Formula  Symmetry  Case  expt.  Method  Remark  Ionization energy [eV]
wurtzite InAs(10$\bar{1}$0) surface  P6$_{3}$mc, hexagonal  t$_{film}$ = 11.2 Å  InAs (F-43m): ionisation energy 5.3 eV (photoemission threshold)  DFT (PBEsol)  -  4.9
BiSbSeTe$_{2}$  -  2D slab  -  DFT (r2SCAN)  doubtful  5.2
GeSiO4  P21/c  (001) surface, 7.1 Å film  -  DFT (PBE)  -  7.2
rock-salt YN(110) surface  -  t$_{film}$ = 3.4 Å  -  DFT (PBEsol)  -  2.7